Computed values

Calculations on Au3La in No. 225 with r2SCAN yield a plasma frequency of 4.80 eV, a root-mean-square Fermi velocity of 9.01 ×10⁵ m/s and a product of electrical resistivity ρ and carrier mean free path λ of 19.6 ×10⁻¹⁶ Ω m².
With r2SCAN, we obtain for AgAs4Ba2Cu3 in No. 115 a plasma frequency of 4.14 eV, a root-mean-square Fermi velocity of 5.90 ×10⁵ m/s, a product of electrical resistivity ρ and carrier mean free path λ of 18.6 ×10⁻¹⁶ Ω m², an ωp,min of 2.14 eV, a largest principal plasma frequency of 4.83 eV and a ρ0λ along the best axis of 13.8 ×10⁻¹⁶ Ω m².
Calculations on Al3Co2Si in No. 227 with r2SCAN yield a plasma frequency of 2.05 eV, a root-mean-square Fermi velocity of 2.63 ×10⁵ m/s and a product of electrical resistivity ρ and carrier mean free path λ of 42.3 ×10⁻¹⁶ Ω m².
With r2SCAN, we obtain for AgSnTi in No. 194 a plasma frequency of 2.00 eV, a root-mean-square Fermi velocity of 2.57 ×10⁵ m/s, a product of electrical resistivity ρ and carrier mean free path λ of 36.9 ×10⁻¹⁶ Ω m², an ωp,min of 1.30 eV, a largest principal plasma frequency of 2.93 eV and a ρ0λ along the best axis of 21.2 ×10⁻¹⁶ Ω m².
With r2SCAN, we obtain for Cu3Ge in No. 44 a plasma frequency of 7.43 eV, a root-mean-square Fermi velocity of 10.2 ×10⁵ m/s, a product of electrical resistivity ρ and carrier mean free path λ of 9.48 ×10⁻¹⁶ Ω m², an ωp,min of 7.27 eV, a largest principal plasma frequency of 7.61 eV and a ρ0λ along the best axis of 8.96 ×10⁻¹⁶ Ω m².
Calculations on Al3RuSc2 in No. 166 with r2SCAN yield a plasma frequency of 4.14 eV, a root-mean-square Fermi velocity of 4.24 ×10⁵ m/s, a product of electrical resistivity ρ and carrier mean free path λ of 12.8 ×10⁻¹⁶ Ω m², an ωp,min of 4.07 eV, a largest principal plasma frequency of 4.27 eV and a ρ0λ along the best axis of 11.7 ×10⁻¹⁶ Ω m².
Calculations on Fe4PtRh5 in No. 123 with r2SCAN yield a plasma frequency of 5.08 eV, a root-mean-square Fermi velocity of 5.08 ×10⁵ m/s, a product of electrical resistivity ρ and carrier mean free path λ of 12.8 ×10⁻¹⁶ Ω m², an ωp,min of 3.86 eV, a largest principal plasma frequency of 5.59 eV and a ρ0λ along the best axis of 9.86 ×10⁻¹⁶ Ω m².
With r2SCAN, we obtain for Ir2TiV5 in No. 115 a plasma frequency of 3.79 eV, a root-mean-square Fermi velocity of 3.65 ×10⁵ m/s, a product of electrical resistivity ρ and carrier mean free path λ of 13.3 ×10⁻¹⁶ Ω m², an ωp,min of 3.68 eV, a largest principal plasma frequency of 4.02 eV and a ρ0λ along the best axis of 11.9 ×10⁻¹⁶ Ω m².